First-principles data

Bi3Se4 (R-3m), uniaxial strain ∥ [0001]: +2% by GFN1-xTB (tight binding) (remark: doubtful: it relaxed to a cell whose proportions differ from the given one's by over 8%) → E(ε) − E(0) 0.871 meV atom⁻¹, uniaxial stress (tension positive) 0.492 GPa
InGa5B2Sb8 (R3m) by PET-OMat-S (machine-learned potential) (remark: without LO-TO splitting) → top zone-centre optical mode 517 cm-1
Ru4Ag2CuNi5 (Cm), Cm chemical order, 22% hetero-pairs by DFT-PBEsol → mean atomic volume 12.7 Å^3/atom
ordered Cs1.5Li1.5As (R-3m) by rMGGAC → CBM effective mass 0.27 m₀